Calculated properties

Within r2SCAN+rVV10, monolayer SnS in the SnS-type structure (at +2% strain along the armchair axis with the other axis held, uniform polarization reversal at fixed lattice, s is the path length over all atoms) (remark: not checked against measurements) is found to have a metal polar displacement (armchair, s = 0.15 Å) of 0.39 Å, a metal polar displacement (armchair, s = 0.32 Å) of 0.27 Å, a metal polar displacement (armchair, s = 0.49 Å) of 0.15 Å, a metal polar displacement (armchair, s = 0.67 Å) of 0.05 Å and a metal polar displacement (armchair, s = 0.85 Å) of 0.00 Å.